DFT results

r²SCAN+rVV10 predicts that (benzene)(1,3-cyclohexadiene)ruthenium adsorbed on bare Mo(110) (undissociated, 0.89 molecules/nm²) (remark: partly dissociated, with a bond stretched by over 18%) has a largest change in ruthenium-carbon bond length on adsorption of 2.298 Å and a largest change in carbon-hydrogen bond length on adsorption of 0.063 Å.